Calculated properties

Within DFT (r2SCAN), the point defect Mo_Ge in L21 FeCo2Ge (sublattice concentration 1/8) is found to have a DOS near E_F (about ±0.4 eV) of 0.386 states/eV per atom, a near-E_F spin polarization of 18.41 %, a net magnetic moment of the simulation cell (spin only) of 49.87 μ_B and a largest atomic spin magnetic moment of 3.178 μ_B.